DFT results

formula, symmetry, system, theory, remark, total-energy difference E − E(ordered I4mm) [meV atom⁻¹]
Co2SrGeP, Fmm2, Fmm2 order, DFT-LDA, doubtful: it includes the strain energy of another functional's geometry, 0.031